{"formula": "In₂Zn₂La", "sg": "I4/mmm", "xc": "r2SCAN meta-GGA", "calculated energy band gap [eV]": 0.00}
{"formula": "GdRhI", "sg": "P-3m1", "xc": "HSE06 hybrid DFT", "calculated energy band gap [eV]": 0.00}
{"formula": "Fr2NiBr5", "sg": "I4mm", "xc": "HSE06 hybrid DFT", "calculated energy band gap [eV]": 0.88}
{"formula": "AlZn₂AcSi", "sg": "Imm2", "xc": "r2SCAN meta-GGA", "calculated energy band gap [eV]": 0.00}
{"formula": "K₅Fr₂O₂Br₃", "sg": "I4/mmm", "xc": "HSE06 hybrid DFT", "calculated energy band gap [eV]": 2.16}
{"formula": "ErKP₂S₇", "sg": "P2₁/c", "xc": "HSE06 hybrid DFT", "remark": "4f levels left out", "calculated energy band gap [eV]": 3.74}
{"formula": "Ag₂CaBaP₂", "sg": "P3̄m1", "xc": "HSE06 hybrid DFT", "calculated energy band gap [eV]": 0.56}
{"formula": "MgCdGeCl6", "sg": "P42nm", "xc": "r2SCAN+rVV10", "calculated energy band gap [eV]": 3.62}